elementary step CH3C(CH3)O* + * → CH3C(CH2)O* + H* on W(110) | RPBE//rev-vdW-DF2 (remark: not checked against measurements) | reaction energy (each species adsorbed separately) -0.65 eV
fluorine substituting for oxygen in amorphous indium gallium zinc oxide (In:Ga:Zn = 2:1:2), in place of an O atom that was bonded to two Zn (2.00, 2.10 Å) and two In (2.15, 2.18 Å) | HSE06 (relaxed in HSE06) (remark: a learned potential made the glass; not checked against measurements; one site in one model; includes a lasting rearrangement of the glass) | transition level below conduction band (+1/-1) -1.42 eV
β-Si3N4(0001) with 6.0 NH2 and 6.0 NH per nm², band of the symmetric C-H stretch of CH3 bonded to N (mixed with the C-H stretch of CH3 bonded to N; 2 modes per cell) at the reacting site after the step N-H* + Mo(NtBu)2(NMe2)2 → N-Mo(NtBu)2(NMe2)* + HNMe2, 1.5 nm² cell | rev-vdW-DF2 (remark: the product may have lower forms) | mean length of the stretching bonds 1.111 Å
H_i near the a-HfO2/1L-WS2 interface, site 0.4 Å deep in the WS2 monolayer from interface 2, bound to 1 O (charge +1) or to 1 Hf (charge -1) | HSE06+D3(BJ) (remark: one site in one model; a metastable level; this method missed its lab check; includes rebonding) | vertical level above valence band of monolayer WS2 (charge 0 to -1) 1.78 eV | relaxation energy after the vertical transition (charge 0 to -1) 0.41 eV | vertical level above valence band of monolayer WS2 (charge -1 to 0) 0.36 eV | relaxation energy after the vertical transition (charge -1 to 0) 1.01 eV | mass-weighted displacement ΔQ between the charge states (0/-1) 5.1 amu^½ Å
Sc-substituted InP (F-43m, In-site dopant fraction 6.25%, dopant concentration 1.2×10²¹ cm⁻³), ordered neutral dopants, undoped-host lattice (r2SCAN+rVV10), site sym. -43m | DFT (r2SCAN) (remark: not checked against measurements) | mean nearest-neighbor distance of Sc 2.550 Å | displacement of Sc from the lattice site 0.00 Å | mean nearest-neighbor distance of the replaced atom in the undoped host 2.549 Å
osmium (Os) (P63/mmc), interstitial N diffusion, NH3/H2 atmosphere with 1 bar of each gas, along the fastest direction [001], extrapolated from the dilute regime assuming no compound forms | RPBE + harmonic transition-state theory on rescaled r²SCAN geometries and vibrations (remark: the same calculation in r2SCAN missed its lab check on diffusivities; reaching this path from the most stable site may cost more) | log10 of the permeability in atoms/(m s) (100 °C) -45.4 | log10 of the permeability in atoms/(m s) (400 °C) -14.7 | log10 of the permeability in atoms/(m s) (800 °C) -0.2
zinc-blende GeSi, substitutional Co on the Ge site, ordered cell, neutral defect with 1 unpaired spin, defect density 1e20 cm⁻³ | r²SCAN + T-matrix and Boltzmann transport (remark: this method missed its lab check; leaves out scattering by the defect's spin or reorientation; rough, as its electronic state depends on the k-points; the real, disordered material conducts heat much less well) | reduction of the lattice thermal conductivity at 300 K 74 % | added thermal resistivity at 300 K 23 m K/kW
gaseous Cu(nacnac)(OH2), name: aqua(N,N'-dimethyl-2,4-pentanediiminato)copper | ωB97X-D3(BJ) | Hirshfeld charge on the Cu atom 0.28 e | Hirshfeld charge on the N,N'-dimethyl-2,4-pentanediiminato ligand -0.41 e | Hirshfeld charge on the aqua ligand 0.14 e